First-principles data

When ordered W0.1875Mo0.8125 (Amm2, no. 38) is calculated with r²SCAN, the states at Fermi level with spin-orbit coupling is 0.49 per eV per atom.
We ran r²SCAN on B1 N1 Ni1 Zr1 (P4/nmm, no. 129) and found that its calculated band gap is 0.0 eV.
When Ba1 F1 Si1 (R-3m, no. 166) is calculated with r²SCAN, the distance to the next valence band is 1.48 eV.
When SrIr4In6 (I-42m) is calculated with r²SCAN, the mean interband ε2 from 800 to 2500 nm is 33.